GeBi2Se4 (R-3m), bismuth-site titanium (TiBi), site fraction 1/8 / r²SCAN+rVV10 (remark: doubtful) / theoretical widest gap in the density of states around EF: 0.652 eV
intermetallic Ca2IrSn8 (P4/mmm), neutral tin monovacancy (VSn) (site 1 of 3), 33-atom supercell / HSE06 / average DOS within approximately ±0.4 eV of the Fermi level: 0.349 states/eV per atom
Ba4CuAu2 (C2/m) / r²SCAN+SOC (remark: doubtful: it includes the strain energy of another functional's geometry) / mixing energy relative to Ba4Au3 and Ba4Cu3 in the C2/m structure: -10.23 meV per atom
(001)-oriented intermetallic MoCo2 surface (Cmcm), 8.2 Å thick film / r2SCAN / magnetization M: 0.65 Bohr magnetons per atom
Ti2In5 (P4/mbm), (100) surface, 5.0 Å film / LDA (remark: doubtful: it includes the strain energy of another functional's geometry) / surface formation energy: 1.42 J/m2
(010)-oriented intermetallic Ba3Pd2Cu2 surface (C2/m), 8.7 Å thick film / HISS / theoretical band gap Eg: 0.00 eV
BaCa2LaCu (P4/mmm) / HISS / average DOS within approximately ±0.4 eV of the Fermi level: 0.857 states/eV per atom
Hf4PdCu (P4/mmm), (110) surface, 9.0 Å film / HSE06 / theoretical band gap Eg: 0.00 eV
Mg4PtPdGe2 (P-6m2), (11-20) surface, 4.4 Å film / r2SCAN / mean nearest-neighbor separation: 2.603 Å / extent of the slab's atomic coordinates along the surface normal: 2.527 Å / minimum distance between any two atoms: 2.422 Å
TaNi4P2 (tantalum nickel phosphide) (P4_2/mnm), (001) surface plane, 7.0 Å thick film / r²SCAN+rVV10 / average DOS within approximately ±0.2 eV of the Fermi level: 0.717 states/eV per atom
intermetallic Ca2YGa6, (10-10) surface slab, thickness ≈ 13 Å, indexed as {11-20} in the underlying hexagonal cell, Cd substituted for the outermost Ca / r2SCAN / average DOS within approximately ±0.2 eV of the Fermi level: 0.482 states/eV per atom
In3GaS4Te2 (Cm), neutral indium monovacancy (VIn) (site 3 of 3), 30-atom supercell / HSE06 (remark: doubtful: a missing or small moment may come from starting with too little spin, or none) / average DOS within approximately ±0.4 eV of the Fermi level: 0.110 states/eV per atom
intermetallic HfPd14Al (P4/mmm), neutral interstitial carbon (C_{i}), vs. pure elements, 32 atoms/cell / LDA (remark: doubtful: it includes the strain energy of another functional's geometry) / defect formation enthalpy ΔHf: 0.21 eV
Zn4SeS2Te (I-4) / Stillinger-Weber (force field) / V/N: 22.8 Å3/atom
(100)-oriented intermetallic Ti8In surface (I4/mmm), 17.7 Å thick film / PBEsol / surface formation energy: 2.30 J/m2
LuB2C2 (P4/mbm) / SCAN (remark: doubtful: it includes the strain energy of another functional's geometry) / enthalpy of formation: -0.51 eV atom⁻¹